6-fold site of α-AlF3(01-12), reaction Al(OH)* + 2 F* → Al vacancy + AlF2(OH)(g) at a top Al atom (originally bonded to 6 F), A = 1.92 nm² per surface cell by r2SCAN+rVV10 (remark: not checked against measurements) => energy cost of releasing the etch product from the surface into the gas phase 6.13 eV
CuCl2(001), reaction Cu(dmae)* + Cl* → Cu vacancy + CuCl(dmae)(g) (dmae = 2-dimethylaminoethoxide) at a top Cu atom (originally bonded to 4 Cl), 1.67 nm² cell by RPBE//r2SCAN+rVV10 (remark: not checked against measurements; a lower magnetic state may exist; its electronic state is in doubt) => energy cost of releasing the etch product from the surface into the gas phase 0.56 eV
ScF3(100) at its fivefold site, reaction Sc(NMe3)* + 3 F* → Sc vacancy + ScF3(NMe3)(g) at a top Sc atom (originally bonded to 5 F), A = 1.62 nm² per surface cell by RPBE//r2SCAN+rVV10 (remark: not checked against measurements; includes a rearrangement of the surface; the vacancy's form may be peculiar to r2SCAN+rVV10) => energy cost of releasing the etch product from the surface into the gas phase 3.97 eV
fluorinated rutile SnO2(110), with 9.3 F per nm², reaction Sn(PMe3)* + 4 F* → Sn vacancy + SnF4(PMe3)(g) at a top Sn atom (originally bonded to 5 O and 1 F), 1.29 nm² cell by RPBE//r2SCAN+rVV10 (remark: not checked against measurements; a state may be metastable; sensitive to the slab's thickness) => energy cost of releasing the etch product from the surface into the gas phase 0.61 eV
ZnF2(110) with a single ZnF2 unit added, reaction Zn(TMEDA)* + 2 F* → ZnF2(TMEDA)(g) (TMEDA = tetramethylethylenediamine) at the added Zn atom (originally bonded to 5 F), A = 1.65 nm² per surface cell by HSE06-D3(BJ)//r2SCAN+rVV10 (remark: not checked against measurements) => energy cost of releasing the etch product from the surface into the gas phase 2.94 eV
bare α-Al2O3(0001), reaction AlCl3(CH3CN)2* + 3 H* (on O) → Al vacancy holding 3 H + AlCl3(CH3CN)2(g) at a top Al atom (originally bonded to 3 O), 1.37 nm² cell by rev-vdW-DF2//r2SCAN+rVV10 (remark: not checked against measurements; a state may be metastable; crowded by its periodic images) => energy cost of releasing the etch product from the surface into the gas phase 2.81 eV
F-covered monoclinic ZrO2(-111), 18.0 F atoms/nm², reaction Zr(CH3)* + 3 F* → Zr vacancy + ZrF3(CH3)(g) at a top Zr atom (originally bonded to 6 F; already out on the surface, 6.4 Å from its lattice site), on a reconstructed surface, cell area 1.33 nm² by HSE06-D3(BJ)//r2SCAN+rVV10 (remark: not checked against measurements; includes a rearrangement of the surface; the surface has many rebuilt forms, and lower ones may exist; the surface is metastable, as it has a lower form) => energy cost of releasing the etch product from the surface into the gas phase 2.20 eV
HfF4(-111), reaction Hf(C2H5)2* + 2 F* → Hf vacancy + HfF2(C2H5)2(g) at a top Hf atom (originally bonded to 6 F), 1.78 nm² cell by rev-vdW-DF2//r2SCAN+rVV10 (remark: not checked against measurements) => energy cost of releasing the etch product from the surface into the gas phase 2.32 eV